Computed values

Compound & System & Functional & Remark & Result \\
\hline
bare α-Al$_{2}$O$_{3}$(1$\bar{1}$02) & recoil ejection of O from the surface, kick along the outward normal to the O atom, which has 4 O-Al bonds to the surface and lies 0.92 Å below the highest atom, 1.22 nm² cell at 0 K & r²SCAN & not checked against measurements & E$_{removal}$ (neutral O to infinite separation, unrelaxed) 10.08 eV \\
Si$_{0.5}$Ge$_{0.5}$(100)-(2×1) with one H per dimer atom and 1.6 F per nm² substituted for H & recoil ejection of SiF from the surface, kick along the outward normal to the group SiF as a whole, which has 1 Si-Si and 2 Si-Ge bonds to the surface and whose Si lies 1.55 Å below the highest atom, 1.22 nm² cell at 0 K & PBEsol on r2SCAN geometries & not checked against measurements & frozen-fragment dissociation energy for loss of neutral SiF 6.00 eV \\